beta-HGaO2 in Pmn21, Sn substituting for Ga, 1 in 8 | SevenNet-l3i5 (machine-learned potential) | substitution energy: 1.9 eV
HgZnSSe (11-20) in P3m1, 10.1 Å film | r²SCAN+D4 | valence band maximum below the vacuum level: 5.7 eV
palladium indium phosphide Pd₅InP in P4/mmm, neutral native P interstitial, 28-atom cell, from the pure elements | WC (remark: doubtful: it includes the strain energy of another functional's geometry) | energy of formation: 1.4 eV
intermetallic Ta₃WMo₂ in Amm2 | SevenNet-0 (machine-learned potential) | ΔEf: -0.2 eV/atom